Hf3ZrC4 [I4/mmm] / r2SCAN+SOC / volume per atom: 12.6 Å³/atom
Hf₂ZrTi₃Nb₃Ga₃ [Cmm2] / BEEF-vdW / volume per atom: 18.2 Å³/atom